Calculated properties

1. cubic cesium hexafluorosilicate (Fm-3m, no. 225), in the unit cell of Cs2RuF6: LDA electron effective mass 0.48 m_e
2. tetragonal carbon dioxide (CO$_{2}$) (P4$_{2}$/mnm): revTPSS electron effective mass 0.73 m_e
3. orthorhombic ordered Cs$_{1.5}$Rb$_{0.5}$Se (Ibam): LDA electron effective mass 0.39 m_e
4. triclinic Pb$_{4}$H$_{6}$Cl$_{10}$Si$_{4}$ (P$\bar{1}$): HSE06+D3(BJ) electron effective mass 0.91 m_e
5. monoclinic CsGeH (P2$_{1}$/m): GGA-PBEsol electron effective mass 0.19 m_e
6. tetragonal lead scandium tantalum oxide (Pb$_{2}$ScTaO$_{6}$) (P4/mmm): GGA-PBEsol (remark: doubtful) electron effective mass 0.44 m_e
7. ScHOSe (P21/m), on the lattice of LuHOSe: MS2 electron effective mass 1.25 m_e
8. orthorhombic C$_{7}$BrF$_{4}$N (Pna2$_{1}$), at 1 GPa: LDA electron effective mass 2.45 m_e
9. face-centered cubic argon, at 2 GPa: MS1 electron effective mass 0.51 m_e; vs measured: Ar (solid, Fm-3m) at ambient pressure: electron mass 0.45 m_e (from Wannier series of CH3I impurity, impurity exciton spectra)
10. TiSiO4 (Cmmm): AM05 electron effective mass 0.80 m_e
11. Cd3ZnSe4 (P-43m), on the lattice of Cd3ZnS4: HSE06 electron effective mass 0.13 m_e
12. cubic Mg$_{2}$GeS$_{4}$ (Fd$\bar{3}$m): HSEsol electron effective mass 0.19 m_e
13. Sr3Al2O6 (R-3c): MS1 electron effective mass 0.45 m_e
14. tetragonal Pb$_{2}$HfCaO$_{6}$ (P4mm): r²SCAN electron effective mass 0.28 m_e
15. tetragonal ordered CdSe$_{0.5}$Te$_{0.5}$ (P$\bar{4}$m2): LDA electron effective mass 0.04 m_e
16. Ag3InP2O8 (C2/m), -1.5% biaxial strain in the (001) plane: LDA electron effective mass 0.44 m_e